DFT results

Compound & Method & Energy change on exchange with a surface atom [eV] \\
\hline
isolated Co adatom on Cu(100) & r2SCAN+rVV10 & -0.214 \\